DFT results

crystal & space group & method & formation energy [eV per atom] & measured \\
\hline
BaAl$_4$ & I4/mmm & MACE-MPA-0 (machine-learned potential) & -0.24 & formation enthalpy -28 kcal/mol (298 K) \\
CoPt3Ni2 & P4/mmm & PBEsol & -0.09 & - \\